Within transition-state theory on HSE06-D3(BJ)//r²SCAN+rVV10, the reaction Ru(C5H5)* + H2 → RuH(C5H5)* + H* (with that H on an atom that held the fragment) on product state of O-H* + RuCp2 → O-Ru(C5H5)* + CpH on amorphous TiO2 with 4.1 OH per nm² (surface cell area 1.46 nm², p = 10 Pa) (remark: not checked against measurements; a lower path may exist; includes a rearrangement of the surface; one patch of a glass that a learned potential made) is found to have an Arrhenius parameter E_a for the rate constant from the adsorbed state at 250 °C of 1.14 eV, a log10 of the rate constant from the adsorbed state in s⁻¹ at 250 °C of 1.9 and a log10 of the forward rate per site in s⁻¹ at 250 °C, ignoring the reverse reaction of -5.4.
The reaction acetone → acetone* (bound by its C and its O) on amorphous HfO2 with 6.7 OH per nm² (1.19 nm² cell) was studied in ωB97M-V//r²SCAN+rVV10 (remark: r2SCAN+rVV10 missed its lab check on barriers; one patch of a glass that a learned potential made), where its activation barrier from the adsorbed state equals 0.52 eV and its transition-state energy relative to the separated reactants equals -0.59 eV.